Computed values

## KAg3Se2 [#12], neutral missing silver atom (next to 6 Ag and 3 Se), 36-atom cell, from the pure elements
MACE-MPA-0 (machine-learned potential) results
formation energy: 0.28 eV

## RuCuAl2 [Cmmm], neutral Al-on-Ru antisite (next to 8 Al, 3 Cu and 3 Ru), 32-atom cell, from the pure elements
LAK results
remark: doubtful: it includes the strain energy of another functional's geometry
formation energy: 2.18 eV

## InGaS3 [#161], neutral gallium on the indium site, 40-atom cell, from the pure elements
optB86b-vdW results
remark: doubtful: it includes the strain energy of another functional's geometry
formation energy: 0.06 eV

## CdZnO2 [#8], neutral missing cadmium atom, under +3% of biaxial strain in the (10-10) plane (on the ordered crystal's own axes), 36-atom cell, from the pure elements
r²SCAN results
formation energy: 5.11 eV